First-principles data

[DFT-r2SCAN] antiperovskite Y₃SnC: E_form = -0.78 eV atom⁻¹
[r2SCAN+rVV10, harmonic] TcRhSb₂ (Pmn2₁), element: Sb: RMS displacement of Sb along one axis at 298 K (r2SCAN+rVV10) = 0.063 Å
[r2SCAN+rVV10] ScTi2PtN (I4/mcm): volume per atom = 14.3 Å³/atom
[DFT-r2SCAN] LiOs2Be7Si2 (R3m): decomposition energy (negative if stable) = 36 meV atom⁻¹, electronic density of states at the Fermi level N(EF) = 0.32 per eV per atom
[DFT-PBE] Ca₂AuIn (Fm-3m): density ρ = 6.17 g/cc, decomposition energy (negative if stable) = 63 meV atom⁻¹, cohesive energy Ec = 2.88 eV atom⁻¹, electronic density of states at the Fermi level N(EF) = 0.58 per eV per atom
[DFT-r2SCAN] SrMg4Si (Cmcm): E_form = -0.19 eV atom⁻¹
[a learned potential, harmonic, on a structure that the potential relaxed and DFT didn't] CaMg₄Pb₂Ge (P4/mmm), element: Ca: frequency of the softest zone-centre optic mode with a machine-learning interatomic potential (negative when imaginary) = 19 1/cm, MLIP highest zone-center phonon frequency without the non-analytical correction = 261 1/cm, lowest phonon frequency at cell-doubling wavevectors from a machine-learning potential (negative if imaginary) = -10 1/cm, imaginary soft-mode frequency from an ML potential (most negative value, 0 if none) = -10 1/cm, maximum phonon frequency (machine-learning potential) = 274 1/cm
[r2SCAN+rVV10] Be₄B (P4/mcc): density ρ = 1.88 g/cc, cohesive energy Ec = 4.14 eV atom⁻¹, electronic density of states at the Fermi level N(EF) = 0.136 per eV per atom [lab value: Be4B (tetragonal, P4/nmm): density = 1.94 g/cm³ (theoretical density)]
[DFT-r2SCAN] CsSnF₃ (R3m): high-frequency dielectric constant ε∞ = 2.69, lowest optical phonon frequency at Γ = 17 1/cm, highest zone-centre phonon wavenumber with the longitudinal-optical (LO) correction = 457 1/cm
[r2SCAN, of the electrons alone, at long wavelengths] KSb₄O₆Br (P6/mmm): optical birefringence = 0.334, refraction index = 1.939
[r2SCAN+rVV10] ZnSiO₃ (R-3): net magnetic moment μ = 0.00 Bohr magnetons per atom
[r2SCAN+rVV10] CsAsO₂ (Cc): E_form = -1.66 eV atom⁻¹